Simulation summary

tetragonal GeHfTe (P4/nmm) by r2SCAN, from the Fermi surface -> average plasma frequency 3.65 eV
tetragonal Br6HfRb2 (I4/m) by r2SCAN+rVV10 -> volume 32.8 Å³ per atom
orthorhombic AgCdSr (Imm2) by PBEsol -> ρel-ph (T = 300 K, lowest-resistivity direction) 14.34 μΩ·cm, ρ_max/ρ_min over crystal directions 1.77, Ziman resistivity ρe-ph at T = 77 K 4.33 μΩ·cm, temperature coefficient of the phonon-limited resistivity at 300 K 0.34 % per K, τ_Drude(300 K) 11.9 fs, PBEsol plasma energy 4.55 eV
tetragonal LiNaO4S (I-4) by HSE06 -> theoretical direct band gap 7.63 eV
tetragonal NbRu3Y2 (P4/mmm) by PBEsol -> logarithmically averaged phonon energy ħω_log 15.6 meV, λ⟨ω²⟩ 43 meV²
LiOsP (P4/nmm) by r2SCAN -> mass density 8.18 g/cm3, energy above the lowest-energy combination of other phases 5 meV per atom, cohesive energy 4.91 eV/atom, total DOS at the Fermi energy 0.25 per eV per atom
RbCu2Si (R-3m) by PBEsol, harmonic -> minimum PBEsol ω_opt at Γ (< 0 if imaginary) 37 cm^-1, highest Γ-point phonon frequency without LO-TO splitting (PBEsol) 347 cm^-1, lowest cell-doubling zone-boundary phonon frequency from PBEsol (imaginary frequencies given as negative) 22 cm^-1, largest imaginary phonon frequency from PBEsol (shown as negative, 0 if none) 0 cm^-1, highest phonon frequency calculated with PBEsol 366 cm^-1, PBEsol mean phonon frequency ⟨ω⟩ 160 cm^-1
tetragonal YOCl (P4/nmm) by HSE06 -> high-frequency dielectric constant 3.84, lowest zone-center optical phonon frequency 90 cm^-1, top of the phonon spectrum at Γ with the LO–TO correction applied 594 cm^-1
tetragonal AsAuK2Mn (P4/nmm) by r2SCAN+rVV10 -> maximum local moment m_max 3.96 μ_B, magnetic polarization J 0.00 T, absolute spin polarisation at the Fermi level 0.0 %, energetic preference for ferromagnetism over the lowest-lying alternative ordering -368.6 meV per magnetic atom
PrH3 (I4/mmm) by a relaxation time of 10 fs in r2SCAN with spin-orbit coupling -> doping-optimized n-type power factor at 600 K for a 10 fs scattering time 57.4 μW/(cm K²), p-type PF_max (600 K, τ = 10 fs) 22.6 μW/(cm K²)
cubic NiSiTe (F-43m), wavelength: 633, thickness: 10 by PBEsol, from the optical spectrum -> ωp,intra 2.26 eV
monoclinic AlBNa2S4 (C2/c) by r2SCAN+rVV10 -> magnetization M 0.00 μ_B/atom